Computed values

Q: What does r2SCAN meta-GGA give for the (11-20) face of hexagonal FeCo3 (space group P-6m2, No. 187) (7.4 Å thick film)?
A: The work function φ is 4.35 eV.

Q: What does DFT (PBEsol) give for S substituting for N (site 3 of 4) in rhombohedral Ti7C3N4 (space group R3m, No. 160) (25% S-doped)?
A: The DOS near EF (about ±0.4 eV) is 0.366 states/eV per atom.

Q: What does DFT (PBEsol) give for Al substituting for Sn (site 2 of 2) in monoclinic ordered Sn0.5Ge0.25Si0.25O2 (space group Pm, No. 6) (25% Al-doped) (remark: doubtful)?
A: The total magnetization of the cell is 0.040 Bohr magnetons and the highest spin magnetic moment among all atomic sites is 0.012 Bohr magnetons.

Task: estimate the DFT (PBEsol) result for the (110) face of orthorhombic Si2CGe (space group Pmn21, No. 31) (9.2 Å thick film).
Answer: surface energy γ 1.46 J/m^2

Task: estimate the r2SCAN meta-GGA result for nisbite (nickel diantimonide) (remark: doubtful: it includes the strain energy of another functional's geometry).
Answer: E_form -0.20 eV per atom
In the lab, it shows a formation enthalpy of -74.1 kJ/mol (ε).

Q: What does DFT (PBEsol) give for a neutral vacant Si site in trigonal Rh3Si2 (space group P-3m1, No. 164) (30-atom simulation cell, -1% equibiaxial strain parallel to (0001))?
A: The DOS near EF (about ±0.4 eV) is 0.417 states/eV per atom.

Q: What does DFT (PBE) give for tetragonal Al4AsP3O16 (space group I-4, No. 82)?
A: The E_form is -2.45 eV per atom.

Task: estimate the r2SCAN meta-GGA result for the (110) face of tetragonal niobium monophosphide (NbP) (space group I41md, No. 109) (4.7 Å thick film).
Answer: mean nearest-neighbor separation 2.486 angstrom, vertical distance between the film's topmost and bottommost nuclei 3.795 angstrom and minimum interatomic distance 2.445 angstrom

Q: What does DFT (PBEsol) give for Zn substituting for Al in trigonal GaAlInP3 (space group P3m1, No. 156) (substitution level 1/4)?
A: The ΔE_sub is 1.23 eV.

Task: estimate the RPBE result for the (11-20) face of rhombohedral sodium ferrite (NaFeO2) (space group R-3m, No. 166) (7.1 Å thick film) (remark: doubtful: it includes the strain energy of another functional's geometry).
Answer: surface energy γ 0.62 J/m^2

Q: What does DFT (PBEsol) give for a slab model of the (111) surface of LiZn (≈14 Å thick, Zn → Cd substitution at the outermost Zn sites)?
A: The mean nearest-neighbor separation is 2.606 angstrom, the geometric thickness (center to center of the outermost atoms) is 13.43 angstrom and the distance from a substituent to the closest unsubstituted atom of the slab is 2.688 angstrom.

Task: estimate the HSE06 hybrid DFT result for WSeTe (space group P63mc).
Answer: calculated bandgap energy 1.11 eV

Q: What does MACE-MPA-0 (machine-learned potential) give for I substituting for Te (next to 2 Pd and 1 Pt) in monoclinic PtPdTe2Se2 (space group Pm, No. 6) (substitution level 1/8)?
A: The ΔE_sub is 0.36 eV.

Q: What does r2SCAN meta-GGA give for N substituting for S (site 1 of 5) in monoclinic ordered Mg0.4Zn0.6S (space group Cm, No. 8) (substitution level 1/15) (remark: doubtful: the moment doesn't fit the electron count, so bands are partly filled on this k-mesh)?
A: The total magnetization of the cell is 0.675 Bohr magnetons and the highest spin magnetic moment among all atomic sites is 0.253 Bohr magnetons.

Task: estimate the DFT (PBEsol) result for orthorhombic molybdenum hemicarbide (Mo2C) (space group Pbcn, No. 60).
Answer: DOS near EF (about ±0.4 eV) 0.561 states/eV per atom

Task: estimate the HSE06 hybrid DFT result for the (001) face of B20 RuGe (7.2 Å thick film).
Answer: work function φ 4.69 eV